DFT results

Formula & Space group & System & Functional & Result \\
\hline
tetragonal RuIr$_5$Ga$_4$ & P4/mmm & Mössbauer signal from 99Ru nuclei & DFT-r2SCAN & Ru Mössbauer shift δ (w.r.t. Ru metal) -0.23 mm/s; Ru quadrupole coupling constant -0.43 mm/s; EFG tensor eigenvalue V$_{zz}$ for Ru -5.55 ×10²¹ V/m²; Ru quadrupolar asymmetry parameter η$_Q$ 0.00 \\
Sc2RuSi2 & P4/mbm & 99Ru Mössbauer spectrum & DFT-r2SCAN & Ru Mössbauer shift δ (w.r.t. Ru metal) -0.29 mm/s; Ru quadrupole coupling constant 0.63 mm/s; EFG tensor eigenvalue V$_{zz}$ for Ru 8.11 ×10²¹ V/m²; Ru quadrupolar asymmetry parameter η$_Q$ 0.00 \\
Ti2RuCu & P4/mmm & 99Ru Mössbauer spectrum & DFT-r2SCAN & Ru Mössbauer shift δ (w.r.t. Ru metal) 0.21 mm/s; Ru quadrupole coupling constant -0.23 mm/s; EFG tensor eigenvalue V$_{zz}$ for Ru -2.92 ×10²¹ V/m²; Ru quadrupolar asymmetry parameter η$_Q$ 0.00 \\
tetragonal Ru$_2$MnAl & P4/mmm & Mössbauer signal from 99Ru nuclei & DFT-r2SCAN & Ru Mössbauer shift δ (w.r.t. Ru metal) -0.25 mm/s; Ru quadrupole coupling constant 0.22 mm/s; EFG tensor eigenvalue V$_{zz}$ for Ru 2.84 ×10²¹ V/m²; Ru quadrupolar asymmetry parameter η$_Q$ 0.50 \\
tetragonal Y$_2$Ni$_3$RuP$_4$ & P-4m2 & Mössbauer signal from 99Ru nuclei & DFT-r2SCAN & Ru Mössbauer shift δ (w.r.t. Ru metal) -0.40 mm/s; Ru quadrupole coupling constant -0.59 mm/s; EFG tensor eigenvalue V$_{zz}$ for Ru -7.57 ×10²¹ V/m²; Ru quadrupolar asymmetry parameter η$_Q$ 0.00 \\
Sr2RuPtIn4 & Amm2 & 99Ru Mössbauer spectrum & DFT-r2SCAN & Ru Mössbauer shift δ (w.r.t. Ru metal) -0.45 mm/s; Ru quadrupole coupling constant -0.35 mm/s; EFG tensor eigenvalue V$_{zz}$ for Ru -4.58 ×10²¹ V/m²; Ru quadrupolar asymmetry parameter η$_Q$ 0.39 \\
Ba3NdRu2O9 & P63/mmc & 99Ru Mössbauer spectrum & DFT-r2SCAN & Ru Mössbauer shift δ (w.r.t. Ru metal) -0.06 mm/s; Ru quadrupole coupling constant -0.77 mm/s; EFG tensor eigenvalue V$_{zz}$ for Ru -9.94 ×10²¹ V/m²; Ru quadrupolar asymmetry parameter η$_Q$ 0.08 \\
monoclinic Ba$_6$Ca$_2$RuIr$_3$O$_{18}$ & Cm & Mössbauer signal from 99Ru nuclei & DFT-r2SCAN & Ru Mössbauer shift δ (w.r.t. Ru metal) 0.08 mm/s; Ru quadrupole coupling constant -0.10 mm/s; EFG tensor eigenvalue V$_{zz}$ for Ru -1.33 ×10²¹ V/m²; Ru quadrupolar asymmetry parameter η$_Q$ 0.52 \\
tetragonal LaRuPF & P4/nmm & Mössbauer signal from 99Ru nuclei & DFT-r2SCAN & Ru Mössbauer shift δ (w.r.t. Ru metal) -0.37 mm/s; Ru quadrupole coupling constant 0.21 mm/s; EFG tensor eigenvalue V$_{zz}$ for Ru 2.69 ×10²¹ V/m²; Ru quadrupolar asymmetry parameter η$_Q$ 0.00 \\
cubic VMnRuRh & F-43m & Mössbauer signal from 99Ru nuclei & DFT-r2SCAN & Ru Mössbauer shift δ (w.r.t. Ru metal) -0.11 mm/s; Ru quadrupole coupling constant 0.00 mm/s \\
rhombohedral Sc$_4$Ru$_2$RhSn & R-3m & Mössbauer signal from 99Ru nuclei & DFT-r2SCAN & Ru Mössbauer shift δ (w.r.t. Ru metal) -0.11 mm/s; Ru quadrupole coupling constant -0.15 mm/s; EFG tensor eigenvalue V$_{zz}$ for Ru -1.96 ×10²¹ V/m²; Ru quadrupolar asymmetry parameter η$_Q$ 0.00 \\
tetragonal Hf$_2$TiRu & P4/mmm & Mössbauer signal from 99Ru nuclei & DFT-r2SCAN & Ru Mössbauer shift δ (w.r.t. Ru metal) -0.07 mm/s; Ru quadrupole coupling constant -0.33 mm/s; EFG tensor eigenvalue V$_{zz}$ for Ru -4.20 ×10²¹ V/m²; Ru quadrupolar asymmetry parameter η$_Q$ 0.00 \\
La5RuGa2 & Pbam & 99Ru Mössbauer spectrum & DFT-r2SCAN & Ru Mössbauer shift δ (w.r.t. Ru metal) 0.30 mm/s; Ru quadrupole coupling constant 0.95 mm/s; EFG tensor eigenvalue V$_{zz}$ for Ru 12.2 ×10²¹ V/m²; Ru quadrupolar asymmetry parameter η$_Q$ 0.93 \\
orthorhombic Sc$_8$Ru$_2$Pd & Imm2 & Mössbauer signal from 99Ru nuclei & DFT-r2SCAN & Ru Mössbauer shift δ (w.r.t. Ru metal) 0.19 mm/s; Ru quadrupole coupling constant 0.82 mm/s; EFG tensor eigenvalue V$_{zz}$ for Ru 10.6 ×10²¹ V/m²; Ru quadrupolar asymmetry parameter η$_Q$ 0.23 \\
cubic Fe$_2$RuGa & F-43m & Mössbauer signal from 99Ru nuclei & DFT-r2SCAN & Ru Mössbauer shift δ (w.r.t. Ru metal) -0.36 mm/s; Ru quadrupole coupling constant 0.00 mm/s \\
K4Ru2H7P4O18 & P21/c & 99Ru Mössbauer spectrum & DFT-r2SCAN & Ru Mössbauer shift δ (w.r.t. Ru metal) -0.47 mm/s; Ru quadrupole coupling constant 0.15 mm/s; EFG tensor eigenvalue V$_{zz}$ for Ru 1.92 ×10²¹ V/m²; Ru quadrupolar asymmetry parameter η$_Q$ 0.11 \\
monoclinic Ca$_2$Ru$_2$Ga$_3$ & C2/m & Mössbauer signal from 99Ru nuclei & DFT-r2SCAN & Ru Mössbauer shift δ (w.r.t. Ru metal) -0.30 mm/s; Ru quadrupole coupling constant -0.81 mm/s; EFG tensor eigenvalue V$_{zz}$ for Ru -10.4 ×10²¹ V/m²; Ru quadrupolar asymmetry parameter η$_Q$ 0.42 \\
tetragonal Ta$_5$Ru & P4/mmm & Mössbauer signal from 99Ru nuclei & DFT-r2SCAN & Ru Mössbauer shift δ (w.r.t. Ru metal) -0.04 mm/s; Ru quadrupole coupling constant -0.60 mm/s; EFG tensor eigenvalue V$_{zz}$ for Ru -7.75 ×10²¹ V/m²; Ru quadrupolar asymmetry parameter η$_Q$ 0.00 \\
tetragonal Hf$_3$RuZn$_2$ & P4/mmm & Mössbauer signal from 99Ru nuclei & DFT-r2SCAN & Ru Mössbauer shift δ (w.r.t. Ru metal) -0.01 mm/s; Ru quadrupole coupling constant -0.22 mm/s; EFG tensor eigenvalue V$_{zz}$ for Ru -2.78 ×10²¹ V/m²; Ru quadrupolar asymmetry parameter η$_Q$ 0.00 \\
Nd3Ru2Ge2 & Pbcm & 99Ru Mössbauer spectrum & DFT-r2SCAN & Ru Mössbauer shift δ (w.r.t. Ru metal) -0.22 mm/s; Ru quadrupole coupling constant 1.20 mm/s; EFG tensor eigenvalue V$_{zz}$ for Ru 15.5 ×10²¹ V/m²; Ru quadrupolar asymmetry parameter η$_Q$ 0.45 \\
orthorhombic Y$_3$RuSi$_2$ & Pnma & Mössbauer signal from 99Ru nuclei & DFT-r2SCAN & Ru Mössbauer shift δ (w.r.t. Ru metal) -0.03 mm/s; Ru quadrupole coupling constant 1.04 mm/s; EFG tensor eigenvalue V$_{zz}$ for Ru 13.4 ×10²¹ V/m²; Ru quadrupolar asymmetry parameter η$_Q$ 0.08 \\
monoclinic Ca$_2$CuRuO$_6$ & P2$_1$/c & Mössbauer signal from 99Ru nuclei & DFT-r2SCAN & Ru Mössbauer shift δ (w.r.t. Ru metal) 0.13 mm/s; Ru quadrupole coupling constant -0.23 mm/s; EFG tensor eigenvalue V$_{zz}$ for Ru -3.02 ×10²¹ V/m²; Ru quadrupolar asymmetry parameter η$_Q$ 0.29 \\
orthorhombic La$_3$RuPd$_2$ & Cmmm & Mössbauer signal from 99Ru nuclei & DFT-r2SCAN & Ru Mössbauer shift δ (w.r.t. Ru metal) 0.05 mm/s; Ru quadrupole coupling constant -0.16 mm/s; EFG tensor eigenvalue V$_{zz}$ for Ru -2.04 ×10²¹ V/m²; Ru quadrupolar asymmetry parameter η$_Q$ 0.71 \\
La6RuIr2Au & R3 & 99Ru Mössbauer spectrum & DFT-r2SCAN & Ru Mössbauer shift δ (w.r.t. Ru metal) 0.30 mm/s; Ru quadrupole coupling constant -0.25 mm/s; EFG tensor eigenvalue V$_{zz}$ for Ru -3.24 ×10²¹ V/m²; Ru quadrupolar asymmetry parameter η$_Q$ 0.00 \\